First-principles data

Formula	Symmetry	Method	Magnetisation [T]	Spin polarisation at Fermi level [%]
PuHSe	No. 187	r²SCAN	1.09	100
Cd2PbNaCl8	No. 10	r2SCAN+rVV10	0.031	10